| compound | symmetry | theory | energy at which direct absorption first reaches 1 per micrometre [eV] | computed onset energy in excess of the band gap E_g [eV] | energy at which direct absorption first reaches 10 per micrometre [eV] | direct-transition absorption coefficient α(589 nm) [per μm] | ideal solar conversion efficiency of a 0.5 micron thick PV cell without phonon-assisted absorption [%] |
|---|---|---|---|---|---|---|---|
| nickel(II) sulfate (NiSO4) | No. 11 | r2SCAN+U+rVV10 shifted to the HSE06 gap | 5.31 | 0.17 | 5.46 | 0.00 | 0.0 |